{"compound": "AsIn5PSb3", "space_group": "R3m", "method": "GGA-PBEsol", "formation energy [eV/atom]": -0.1}
{"compound": "SbCu", "space_group": "P63/mmc", "method": "optB88-vdW", "formation energy [eV/atom]": 0.1}
{"compound": "MgSc2O4", "space_group": "Cmce", "method": "r²SCAN", "formation energy [eV/atom]": -3.4}
{"compound": "BaMgAsF", "space_group": "P4/nmm", "method": "PET-MAD-S 1.6+D3(BJ) (machine-learned potential)", "formation energy [eV/atom]": -2.4}
{"compound": "PbSn2Te2Se", "space_group": "C2", "method": "MS-PBEl", "remark": "doubtful: it includes the strain energy of another functional's geometry", "formation energy [eV/atom]": -0.3}
{"compound": "As4MoTa3", "space_group": "C2", "method": "r2SCAN+SOC", "formation energy [eV/atom]": -0.5}
{"compound": "MnCoNi10", "space_group": "C2/m", "method": "GGA-PBEsol", "formation energy [eV/atom]": 0.0}
{"compound": "Cd3InRh2", "space_group": "Fmmm", "method": "MACE-MPA-0 (machine-learned potential)", "formation energy [eV/atom]": -0.2}
{"compound": "BeHgS4Zn2", "space_group": "I-42m", "method": "HSE", "formation energy [eV/atom]": -0.8}
{"compound": "CuRh2", "space_group": "I4/mmm", "method": "GGA-PBEsol", "formation energy [eV/atom]": 0.1}
{"compound": "Nb5Zn", "space_group": "P-62m", "method": "r²SCAN", "formation energy [eV/atom]": 0.2}
{"compound": "PdNi5", "space_group": "P-6m2", "method": "DFT-LDA", "formation energy [eV/atom]": 0.1}
{"compound": "GeSi5C2", "space_group": "Amm2", "method": "GGA-PBEsol", "formation energy [eV/atom]": 0.3}
{"compound": "Br3ClGe2Sc4", "space_group": "Cm", "method": "rVV10", "formation energy [eV/atom]": -1.5}
{"compound": "AgSbSe", "space_group": "Pmn21", "method": "PET-OMat-S (machine-learned potential)", "formation energy [eV/atom]": 0.0}
{"compound": "NaRhS2", "space_group": "R-3m", "method": "PET-MAD-S 1.6 (machine-learned potential)", "formation energy [eV/atom]": -1.0}
{"compound": "CsHSe", "space_group": "P21/m", "method": "PET-OMAD-S (machine-learned potential)", "formation energy [eV/atom]": -0.7, "experiment": "CsHSe (Pm-3m): formation enthalpy -36.7 kcal/mol, or -0.53 eV/atom (298 K)"}
{"compound": "HfMnRu2", "space_group": "P4/mmm", "method": "r2SCAN-L", "remark": "doubtful: it includes the strain energy of another functional's geometry", "formation energy [eV/atom]": -0.5}
{"compound": "AgICl6", "space_group": "Fm-3m", "method": "GGA-PBEsol", "formation energy [eV/atom]": -0.3}
{"compound": "PbSiTi10", "space_group": "C2/m", "method": "SevenNet-0 (machine-learned potential)", "remark": "doubtful: it relaxed to a cell whose proportions differ from the given one's by over 8%", "formation energy [eV/atom]": -0.2}
{"compound": "Cu4HfPt", "space_group": "F-43m", "method": "r²SCAN", "formation energy [eV/atom]": -0.4}
{"compound": "S12Sc6Te", "space_group": "R-3", "method": "HSE", "formation energy [eV/atom]": -1.5}
{"compound": "CaPtSiSn2", "space_group": "I4mm", "method": "GGA-PBEsol", "formation energy [eV/atom]": -0.6}
{"compound": "CaPbHfZrO6", "space_group": "Cm", "method": "HSE", "formation energy [eV/atom]": -3.0}
{"compound": "NiPt3Ti", "space_group": "Cm", "method": "GGA-PBEsol", "formation energy [eV/atom]": -0.6}
{"compound": "AgS3Ta", "space_group": "Cmcm", "method": "GGA-PBEsol", "formation energy [eV/atom]": -0.7}
{"compound": "Al2Ir3Zr2", "space_group": "R-3m", "method": "r2SCAN+rVV10+SOC", "remark": "doubtful: it includes the strain energy of another functional's geometry", "formation energy [eV/atom]": -0.9}
{"compound": "Ag2Au4La", "space_group": "I4/mmm", "method": "r2SCAN+SOC", "formation energy [eV/atom]": -0.5}
{"compound": "Sb4Ta", "space_group": "C2/c", "method": "HSE", "formation energy [eV/atom]": 0.1}
{"compound": "PbSe2Sr", "space_group": "R-3m", "method": "WC", "remark": "doubtful: it includes the strain energy of another functional's geometry", "formation energy [eV/atom]": -1.3}
{"compound": "Au2CuSn", "space_group": "Pm", "method": "DFT-LDA", "remark": "doubtful: it includes the strain energy of another functional's geometry", "formation energy [eV/atom]": 0.0}
{"compound": "C2N3Nb2W3", "space_group": "P3m1", "method": "vdW-DF3-opt2", "formation energy [eV/atom]": -0.6}